Formula; Space group; System; Method; Remark; Result
YAgSeS; P2₁, monoclinic; n-type carriers; HSE06 with spin–orbit coupling; -; "highest power factor over relaxation time (300 K) 10 ×10¹⁰ W/(m K² s); highest power factor over relaxation time (600 K) 37 ×10¹⁰ W/(m K² s); highest power factor over relaxation time (900 K) 68 ×10¹⁰ W/(m K² s)"
ordered Hg₀.₅Cd₀.₅S; P3m1, trigonal; hole transport; r²SCAN with spin–orbit coupling; The undoped crystal's own electrons and holes change the coefficient by 10 μV/K or more up to 10¹⁸ per cm³ at 600 K and up to 10¹⁹ at 900 K, and the second set's often at heavier doping and lower temperature too. Those values, of which some even have their sign reversed, hang on the gap, and on giving electrons and holes the same relaxation time. r2SCAN usually makes a gap too narrow. HSE06 gives these bands a gap of 1.17 eV; highest power factor over relaxation time (with a coefficient of at least 100 microvolt per K, 300 K) 7.4 ×10¹⁰ W/(m K² s)
BaAuSeF; Cmme, orthorhombic; hole transport; r²SCAN with spin–orbit coupling; -; "highest power factor over relaxation time (300 K) 5.7 ×10¹⁰ W/(m K² s); highest power factor over relaxation time (600 K) 12 ×10¹⁰ W/(m K² s); highest power factor over relaxation time (900 K) 21 ×10¹⁰ W/(m K² s)"
BiScS₃; P2₁/m, monoclinic; n-type carriers; HSE06 with spin–orbit coupling; -; "highest power factor over relaxation time (300 K) 8.1 ×10¹⁰ W/(m K² s); highest power factor over relaxation time (600 K) 16 ×10¹⁰ W/(m K² s); highest power factor over relaxation time (900 K) 20 ×10¹⁰ W/(m K² s)"